| crystal | symmetry | system | functional | remark | volume change [%] |
|---|---|---|---|---|---|
| Sc3NiZn2 | P-3m1, No. 164 | pressurized to 6 GPa | r²SCAN | - | -5.606 |
| BaLaMn2S5 | P4/mmm | at 8 GPa | GGA-PBEsol | - | -12.88 |
| Co6TiSi4 | P-6m2, No. 187 | pressurized to 8 GPa | r²SCAN | - | -3.202 |
| Ti5Co3 | P4/mmm | at 3 GPa | r²SCAN | - | -2.005 |
| tetragonal CHN | - | pressurized to 2 GPa | HSE06+D3 | - | -17.72 |
| VCr7 | I4/mmm | at 6 GPa | r²SCAN | - | -2.128 |
| CTe2 | P42/mnm | at 2 GPa | HSE06+D3 | - | -22.94 |
| MgYCu2 | P6_3/mmc, No. 194 | pressurized to 10 GPa | r²SCAN | - | -10.03 |
| Ni2In-type SrF2 | - | pressurized to 12 GPa | HSE | - | -12.94 |
| ScInS2 | R3m, No. 160 | pressurized to 2 GPa | HSE | - | -3.656 |
| WSe2 | P-6m2, No. 187 | pressurized to 2 GPa | HSE06+D3 | - | -4.578 |
| C5H7N11O6 | P-1, No. 2 | pressurized to 1 GPa | r2SCAN+D3(BJ) | doubtful: two programs disagree under rVV10 | -5.337 |
| Hf9Ni11 | I4/m, No. 87 | pressurized to 6 GPa | r²SCAN | - | -3.373 |
| Ti2MnIn | P4/mmm, No. 123 | pressurized to 4 GPa | r²SCAN | - | -2.692 |
| ordered Tl2Se2.5Te0.5 | I4/m, No. 87 | pressurized to 1.5 GPa | r²SCAN | - | -3.614 |
| La3BiSe2 | P-3m1, No. 164 | pressurized to 1.5 GPa | r²SCAN | - | -2.208 |